LiZnH₂ (space group P4/mmm, no. 123)
functional: GGA-PBEsol
density of states within about 0.2 eV of the Fermi level: 0.154 states/eV per atom
mean Fermi velocity: 9.273 10⁵ m/s

HfZrN₂ (space group P4/mmm, no. 123), under biaxial strain of +2% in the (100) plane
functional: vdW-DF-C09
density of states within about 0.2 eV of the Fermi level: 0.300 states/eV per atom
mean Fermi velocity: 10.32 10⁵ m/s

ZrTi₄N₅ (space group Immm, no. 71)
functional: GGA-PBEsol
density of states within about 0.2 eV of the Fermi level: 0.397 states/eV per atom

TeMoO₆ (space group P4/mmm, no. 123), fixed WMoO₆ cell
functional: GGA-PBE
remark: doubtful
density of states within about 0.2 eV of the Fermi level: 0.225 states/eV per atom

Sr2TiNbO6 (space group P4/mmm), -1.5% uniaxial strain along [100]
functional: GGA-PBEsol
density of states within about 0.2 eV of the Fermi level: 0.187 states/eV per atom
energy relative to the unstrained cell: 3.161 meV/atom
uniaxial stress, positive in tension: -5.363 GPa

LaFeGe (space group P-62m)
functional: GGA-PBEsol
density of states within about 0.2 eV of the Fermi level: 0.935 states/eV per atom
spin polarisation near the Fermi level: -27.98 %
largest spin moment on one atom: 2.473 μB

Pb₂GeSn (space group P-4m2, no. 115)
functional: r²SCAN
density of states within about 0.2 eV of the Fermi level: 0.172 states/eV per atom
mean Fermi velocity: 6.459 10⁵ m/s

Bi (space group Pmma, no. 51), P2/m starting geometry
functional: GGA-PBE
remark: doubtful
density of states within about 0.2 eV of the Fermi level: 0.512 states/eV per atom

Ag₂ZnSnO₄ (space group P-3m1, no. 164)
functional: GGA-PBEsol
density of states within about 0.2 eV of the Fermi level: 0.539 states/eV per atom

CeZr (space group R-3m, no. 166), under biaxial strain of +0.5% in the (0001) plane
functional: GGA-PBE
density of states within about 0.2 eV of the Fermi level: 2.563 states/eV per atom
mean Fermi velocity: 2.437 10⁵ m/s
energy relative to the unstrained cell: 0.263 meV/atom
mean in-plane stress, positive in tension: 0.560 GPa

RuCo2MnNi4 (space group P-4m2)
functional: GGA-PBE
density of states within about 0.2 eV of the Fermi level: 1.094 states/eV per atom
spin polarisation near the Fermi level: 3.48 %
largest spin moment on one atom: 3.433 μB

Ti2CdPb (space group Pmmm)
functional: GGA-PBE
density of states within about 0.2 eV of the Fermi level: 0.863 states/eV per atom
mean Fermi velocity: 3.021 10⁵ m/s
shear modulus (Hill average): 43.05 GPa
Young's modulus (Hill average): 111.1 GPa
Poisson's ratio (Hill average): 0.291
longitudinal speed of sound in a polycrystal: 4.103 km/s

Au (space group I4/mmm, no. 139)
functional: GGA-PBEsol
density of states within about 0.2 eV of the Fermi level: 0.284 states/eV per atom
mean Fermi velocity: 13.74 10⁵ m/s
elastic constant C11: 158.9 GPa
elastic constant C12: 164.4 GPa
elastic constant C13: 163.8 GPa
elastic constant C33: 237.5 GPa

GaAlNSb (space group P-6m2, no. 187)
functional: revTPSS
remark: doubtful
density of states within about 0.2 eV of the Fermi level: 0.169 states/eV per atom

NbMnPb (space group P-62m, no. 189), fixed NbMnGe cell
functional: vdW-DF-cx
density of states within about 0.2 eV of the Fermi level: 0.655 states/eV per atom
spin polarisation near the Fermi level: 39.42 %
largest spin moment on one atom: 0.766 μB

Fe₃Ni (space group Pm-3m, no. 221), fixed Fe₃Pt cell
functional: GGA-PBE
density of states within about 0.2 eV of the Fermi level: 1.237 states/eV per atom
mean Fermi velocity: 2.525 10⁵ m/s
spin polarisation near the Fermi level: -77.14 %
largest spin moment on one atom: 2.798 μB